Calculated properties

* Y₃Ga₉Al₂ [Immm]: r2SCAN volume-normalised absorption cross-section of a small spherical particle in water over 400–700 nm 10 μm²/μm³, volume-normalised absorption cross-section of a small spherical particle in water over 700–1350 nm 3.0 μm²/μm³
* SrAu10Sn [Pmmm]: r2SCAN interband contribution to ε_2 at 3 eV 9.4, interband contribution to ε_2 at 5 eV 5.0
* La₈As₃SeS₄ [R3̄m]: r2SCAN+rVV10 atomic volume 27.2 Å3/atom
* Tl₂SrCeS₄ [P2/m]: r2SCAN+rVV10 shifted to the HSE06 gap n(0) 2.60, ε_∞ 6.74, n(589 nm) 2.98, long-wavelength birefringence 0.193, optical birefringence at 589 nm 0.387, threshold energy for direct absorption of 1 per micrometer 1.82 eV
* Ba5Bi2O10 [Cc]: r2SCAN m_e* (2° from c*) 0.63 m_e, electron effective mass along the b axis 0.80 m_e, effective mass m_n* for electrons 2° away from the a axis 0.82 m_e
* rubidium orthosilicate [C2/c]: r2SCAN shifted to the HSE06 gap threshold energy for direct absorption of 1 per micrometer 5.19 eV, calculated offset of the absorption onset above the band gap 1.05 eV, threshold energy for direct absorption of 10 per micrometer 5.63 eV, linear absorption coefficient (direct transitions, 589 nm) 0.00 per μm, limiting efficiency of a 0.5-micrometre-thick solar cell based on the direct absorption spectrum 0.0 %
* GeN₄H₁₀F₆ [P2₁/c]: r2SCAN+rVV10 electron effective mass m* 1.10 m_e
* C₈H₁₈Cu₃N₁₂O₆S₂ [P1̄]: r2SCAN+rVV10 saturation magnetisation μ_0M_s 0.066 T
* Ba2Sr(AsO4)2 [R-3m]: r2SCAN bulk modulus B 81 GPa
* Ti₁₁Fe₄Zn₉ [Cmmm]: r2SCAN net magnetization 0.18 Bohr magnetons per atom
* MnFeS2 [P-4m2]: r2SCAN+rVV10 formation enthalpy -0.71 eV atom⁻¹
* ordered Mg₀.₅Cd₀.₅InCl₃ [P4mm]: r2SCAN+rVV10 chlorine 3p band centre (filled states only, valence band top at zero) -2.17 eV
* BaB5O7F3 [Cmc21]: r2SCAN electron effective mass m* 0.65 m_e
* C₆H₁₃CdNO₉ [P2₁]: r2SCAN+rVV10 rate of change of the band gap with pressure 89.7 meV/GPa, calculated derivative of the band gap with respect to ln V -2.52 eV, calculated slope of the minimum direct gap vs. ln(V/V_0) -2.53 eV, K 28.1 GPa
* Lu₅Ru₂O₁₂ [C2/m]: r2SCAN net magnetization 0.00 Bohr magnetons per atom
* Sr₂Pd₃AuGe₄ [P4̄m2]: r2SCAN Re(ε) at 633 nm -11, imaginary part of the relative permittivity at 633 nm 11